Calculated properties

## Zr2CuSi4 [Cmcm]
r2SCAN results
λ⟨ω²⟩ (r2SCAN): 269 meV²
Allen–Dynes logarithmic average frequency: 26.8 meV

## Y3As2Se [Immm]
r2SCAN results
λ⟨ω²⟩ (r2SCAN): 87 meV²
Allen-Dynes logarithmic average frequency ωln calculated with the r2SCAN functional: 18.6 meV